Computed values

[PET-OMat-S+D3(BJ) (machine-learned potential)] trigonal Ca2VI6 (space group P-31m): elastic stiffness c44 = 4.28 GPa, ω_max(Γ) of the simulation cell = 212.7 cm⁻¹, Poisson's ratio νH in the Hill approximation = 0.279
[DFT (r2SCAN)] rhombohedral CaHgI2 (space group R-3m), +1.5% biaxial strain in the (11-20) plane: c = 30.49 Å, density = 4.618 g cm⁻³, average nearest-neighbor distance = 3.403 Å, shortest Ca–neighbor distance in the first coordination shell = 3.140 Å, first-shell Ca bond distance (max.) = 3.157 Å, lattice strain perpendicular to the (11-20) planes = -0.534 %